crystal, space group, case, method, remark, result
Zr4Ir4FeCoNi2Al4, #121, -, PBEsol+DMFT, -, largest lasting moment of a d shell in the paramagnet 0.798 μB; largest instantaneous moment of a d shell 1.775 μB; mass enhancement of the quasiparticles 1.743
full-Heusler MnFe2Si, -, -, PBEsol+DMFT, -, largest lasting moment of a d shell in the paramagnet 2.699 μB; largest instantaneous moment of a d shell 3.037 μB
CoPt2Ni2, #160, -, PBEsol+DMFT, -, largest lasting moment of a d shell in the paramagnet 1.525 μB; largest instantaneous moment of a d shell 1.895 μB
CoNiGe, -, "(10-10) thin film, slab thickness of about 11 Å, indexed in the ordered cell, Co atoms nearest the surface replaced with Ir", PBEsol+DMFT, -, largest lasting moment of a d shell in the paramagnet 0.365 μB; largest instantaneous moment of a d shell 1.419 μB; mass enhancement of the quasiparticles 1.539
Ti2VC2, #12, -, PBEsol+DMFT, -, largest lasting moment of a d shell in the paramagnet 0.289 μB; largest instantaneous moment of a d shell 1.810 μB; mass enhancement of the quasiparticles 1.245
CuV2F12, #2, "ultrathin sheet, layer count 2", PBEsol+DMFT, -, largest lasting moment of a d shell in the paramagnet 0.967 μB; largest instantaneous moment of a d shell 0.993 μB
cinnabar-type CdTe, -, "Ru_Cd, 1 in every 12 substituted", PBEsol+DMFT, -, largest lasting moment of a d shell in the paramagnet 1.672 μB; largest instantaneous moment of a d shell 2.009 μB
Fe2Co2Ni, I4mm, -, PBEsol+DMFT, -, largest lasting moment of a d shell in the paramagnet 1.823 μB; largest instantaneous moment of a d shell 2.390 μB
MnCo2Al, P4/mmm, "Si substituting for Al, 1 in 8", PBEsol+DMFT, -, largest lasting moment of a d shell in the paramagnet 3.227 μB; largest instantaneous moment of a d shell 3.451 μB
Y2CrMnO6, #14, "(010) surface plane, slab thickness = 5.6 Å", PBEsol+DMFT, not the ground state, largest lasting moment of a d shell in the paramagnet 3.832 μB; largest instantaneous moment of a d shell 3.921 μB
CrRu2, #12, -, PBEsol+DMFT, -, largest lasting moment of a d shell in the paramagnet 0.487 μB; largest instantaneous moment of a d shell 2.125 μB; mass enhancement of the quasiparticles 1.343
TlCrO2Cl2, #25, -, PBEsol+DMFT, -, largest lasting moment of a d shell in the paramagnet 2.971 μB; largest instantaneous moment of a d shell 3.121 μB